Simulation summary

Crystal & Symmetry & System & Functional & Remark & Result \\
\hline
tetragonal Pt4Cr & I4/m, no. 87 & - & PBEsol & - & density of states within about 0.4 eV of the Fermi level 1.274 states/eV per atom; spin polarisation near the Fermi level 14.62 %; shear modulus (Hill average) 115.3 GPa; Young's modulus (Hill average) 301.3 GPa; elastic constant C11 405.6 GPa; elastic constant C12 177.4 GPa \\
LaCr2Si2C & P4/mmm & neutral Si-on-Cr antisite, 24-atom cell & HSE06 & doubtful: the cells may be in different spin or electronic states, so their differences needn't come from the stated change & density of states within about 0.4 eV of the Fermi level 0.334 states/eV per atom \\
WMoSTe3 & Pm & neutral S vacancy (next to 2 Mo and 1 W), 24-atom cell & r2SCAN+rVV10 & - & density of states within about 0.4 eV of the Fermi level 0.341 states/eV per atom \\
hexagonal SnMn3Ge2 & P6/mmm, no. 191 & - & r2SCAN & - & density of states within about 0.4 eV of the Fermi level 0.454 states/eV per atom; spin polarisation near the Fermi level -18.31 %; largest spin moment on one atom 2.506 μB \\
monoclinic AgMoZr6 & C2/m, no. 12 & Re on the Mo site (Re_Mo), substituted fraction x = 1/4 & HSE06 & - & density of states within about 0.4 eV of the Fermi level 0.814 states/eV per atom \\
tetragonal Sn2YCa & P4/mmm, no. 123 & - & r2SCAN-L & - & density of states within about 0.4 eV of the Fermi level 0.593 states/eV per atom \\
hexagonal Sn3Ti5 & P6_3/mcm, no. 193 & Mn on the Ti site (Mn_Ti) (15-fold site), substituted fraction x = 1/20 & PBEsol & - & density of states within about 0.4 eV of the Fermi level 0.899 states/eV per atom; spin polarisation near the Fermi level 1.07 %; net spin moment of the cell 3.942 μB; largest spin moment on one atom 3.478 μB \\
TiMo3S6Se2 & Pm & - & r2SCAN+rVV10 & - & density of states within about 0.4 eV of the Fermi level 0.297 states/eV per atom \\
orthorhombic In4IrLa & Pmma, no. 51 & - & PBEsol & - & density of states within about 0.4 eV of the Fermi level 0.411 states/eV per atom; shear modulus (Hill average) 40.71 GPa; Young's modulus (Hill average) 105.7 GPa; Poisson's ratio (Hill average) 0.297; longitudinal speed of sound in a polycrystal 3.852 km/s; transverse speed of sound in a polycrystal 2.068 km/s \\
monoclinic Cu2Rh7Sr3 & C2/m, no. 12 & neutral missing Rh atom (v_Rh) (7-fold site), 36-site supercell & r2SCAN & - & density of states within about 0.4 eV of the Fermi level 0.975 states/eV per atom \\
tetragonal HgZn2SnS4 & P-42m, no. 111 & - & LDA & - & density of states within about 0.4 eV of the Fermi level 0.099 states/eV per atom \\
hexagonal Al3Cu2Sr & P6/mmm, no. 191 & - & SCAN & doubtful & density of states within about 0.4 eV of the Fermi level 0.325 states/eV per atom \\
hexagonal Ru6YP4 & P-6m2, no. 187 & neutral Ru on the P site (Ru_P) (9-fold site), 33-site supercell & PBEsol & doubtful: the average over energy may be far from the value at the Fermi level itself, and can even change the other way & density of states within about 0.4 eV of the Fermi level 0.426 states/eV per atom \\
Sn2Ge3 & Cm & neutral O interstitial, 30-atom cell & PBEsol & - & density of states within about 0.4 eV of the Fermi level 0.094 states/eV per atom \\
monoclinic Al7Pd2Hf3 & C2/m, no. 12 & - & AM05 & - & density of states within about 0.4 eV of the Fermi level 0.302 states/eV per atom \\
trigonal Nb7TaN4 & P3m1, no. 156 & neutral missing N atom (v_N) (site 1 of 4), 48-site supercell & PBEsol & - & density of states within about 0.4 eV of the Fermi level 0.485 states/eV per atom \\
hexagonal Ir2Ti3Ge3 & P-62m, no. 189 & Si on the Ge site (Si_Ge), substituted fraction x = 1/9 & MS-PBEl & - & density of states within about 0.4 eV of the Fermi level 0.574 states/eV per atom \\
triclinic Ga2Au8Mg & P-1, no. 2 & - & PBEsol & doubtful & density of states within about 0.4 eV of the Fermi level 0.249 states/eV per atom \\
hexagonal Co12Y2P7 & P-6, no. 174 & La on the Y site (La_Y) (15-fold site), substituted fraction x = 1/4 & r2SCAN+rVV10 & - & density of states within about 0.4 eV of the Fermi level 0.424 states/eV per atom; spin polarisation near the Fermi level 14.65 %; net spin moment of the cell 18.35 μB; largest spin moment on one atom 1.459 μB \\
orthorhombic W4NbTa3 & Pmmm, no. 47 & - & HSE06 & - & density of states within about 0.4 eV of the Fermi level 0.648 states/eV per atom; shear modulus (Hill average) 47.58 GPa; Young's modulus (Hill average) 134.6 GPa; Poisson's ratio (Hill average) 0.414 \\
monoclinic Zn5Cu4Ba2 & C2/m, no. 12 & Pt on the Cu site (Pt_Cu) (next to 2 Cu and 4 Zn), dopant: Pt, 25% & PBEsol & - & density of states within about 0.4 eV of the Fermi level 0.432 states/eV per atom \\
tetragonal Al4Mo2Sc & I4/mmm, no. 139 & neutral C in an interstitial position (C_i), 28-site supercell & vdW-DF & - & density of states within about 0.4 eV of the Fermi level 0.464 states/eV per atom \\
rhombohedral Cr4MgS8 & R-3m, no. 166 & Fe on the Cr site (Fe_Cr) (site 2 of 2), substituted fraction x = 1/8 & HSE06 & - & density of states within about 0.4 eV of the Fermi level 0.223 states/eV per atom; spin polarisation near the Fermi level 76.51 %; net spin moment of the cell 20 μB; largest spin moment on one atom 2.983 μB \\
tetragonal Ni12Y & I4/mmm, no. 139 & neutral O in an interstitial position (O_i), 26-site supercell & PBEsol & - & density of states within about 0.4 eV of the Fermi level 1.500 states/eV per atom; spin polarisation near the Fermi level -45.46 %; largest spin moment on one atom 0.501 μB \\